Within r2SCAN molecular dynamics, the recoil ejection of Mo from the surface of S/Mo(100) at a coverage of 2.5 atoms/nm² (one trajectory following a 7.046 eV push of Mo directly away from the surface along its normal, 9 Mo-Mo and 1 Mo-S bonds holding it, 0.98 Å beneath the uppermost atom, 0.79 nm² cell at 0 K) is found to have a highest force resisting the escape of Mo from the surface of 3.59 eV/Å, an outward normal displacement of Mo at peak force of 0.55 Å, a polar ejection angle θ as the Mo clears the surface of 30 degrees, a kinetic energy of the outgoing molybdenum atom transverse to the surface normal as it comes free of 0.12 eV, a lattice kinetic energy as the departing Mo atom clears the slab of 0.33 eV and a maximum atomic displacement in the slab as the Mo atom clears the surface of 0.28 Å.